First-principles data

B3LYP-D4/C-PCM with no outer waters run on aqueous [Fe(NH2OH)2(H2O)4]³⁺, octahedral, sextet, ligand bound by 2 O on N, protonated at amine N ×2; ligand, in any protonation state: hydroxylamine finished: shortest bond length from Fe to the ligand's O on N = 1.924 Å, longest bond length from Fe to the ligand's O on N = 1.940 Å, shortest Fe–O(aqua) bond length = 2.083 Å, maximum Fe–O distance to coordinated water = 2.138 Å